Calculated properties

formula, symmetry, system, theory, remark, result
m-HfO2, -, substitutional Mg impurity at the Hf site adjacent to a substitutional S impurity at the O site, r2SCAN, Mg_Hf–S_O(+6) may not be converged; Mg_Hf–S_O(+4) may not be converged, (6+/4+) charge transition level above the VBM -0.13 eV
N2SeZr2, No. 194, substitutional F impurity at the Se site, HSE06, -, (1+/0) charge transition level above the VBM 1.14 eV; donor ionization energy (1+/0) 0.01 eV
CaP2SrZn, No. 36, substitutional Li impurity at the Zn site, r²SCAN with HSE06 band edges, -, acceptor ionization energy (0/1−) 0.02 eV; (0/1−) charge transition level below the CBM 0.98 eV
S2SeZn3, No. 9, Se-site vacancy, r²SCAN with HSE06 band edges, further charges may be stable, (2+/0) charge transition level above the VBM 1.55 eV; (2+/0) charge transition level below the CBM 1.43 eV; (0/2−) charge transition level above the VBM 2.57 eV; (0/2−) charge transition level below the CBM 0.42 eV
ZnIn2SnP4, I-42m, In on Zn's site, r²SCAN with HSE06 band edges, -, (1+/0) charge transition level above the VBM 1.45 eV; donor ionization energy (1+/0) 0.01 eV
BClO7Tm4, No. 14, Cl interstitial, r²SCAN with HSE06 band edges, 4f levels left out, (1+/0) charge transition level above the VBM 1.68 eV; donor ionization energy (1+/0) 4.86 eV
Al17N3O21, No. 1, "substitutional C impurity at the N site, site 1a at 0.48 0.24 0.51", HSE06, -, (3+/2+) charge transition level above the VBM 0.25 eV; (3+/2+) charge transition level below the CBM 5.62 eV; (2+/1+) charge transition level above the VBM 1.17 eV; (2+/1+) charge transition level below the CBM 4.70 eV; (1+/0) charge transition level above the VBM 1.46 eV; donor ionization energy (1+/0) 4.41 eV
ordered Mg0.5Cd0.5Se, No. 115, Cd-on-Se antisite defect, DD-RSH-CAM, further charges may be stable, (2+/1+) charge transition level above the VBM 2.25 eV; (2+/1+) charge transition level below the CBM 0.95 eV; (1+/0) charge transition level above the VBM 2.59 eV; donor ionization energy (1+/0) 0.61 eV
B4O7Pb, No. 31, B interstitial, HSE06, further charges may be stable, (3+/2+) charge transition level above the VBM 3.59 eV; (3+/2+) charge transition level below the CBM 2.04 eV; (2+/1+) charge transition level above the VBM 4.14 eV; (2+/1+) charge transition level below the CBM 1.49 eV
In3GaO6, Ia-3, F on O's site, r²SCAN with HSE06 band edges, further charges may be stable, (1+/0) charge transition level above the VBM 2.72 eV; donor ionization energy (1+/0) 0.02 eV
CdSTe4Zn4, No. 44, S-site vacancy, DD-RSH-CAM, -, (2+/0) charge transition level above the VBM 0.63 eV; (2+/0) charge transition level below the CBM 1.80 eV; acceptor ionization energy (0/1−) 1.89 eV; (0/1−) charge transition level below the CBM 0.54 eV; (1−/2−) charge transition level above the VBM 2.01 eV; (1−/2−) charge transition level below the CBM 0.42 eV
bixbyite In2O3, -, substitutional Sn impurity at the In site adjacent to a substitutional W impurity at the In site, HSE06, -, (4+/3+) charge transition level above the VBM 2.13 eV; (4+/3+) charge transition level below the CBM 0.48 eV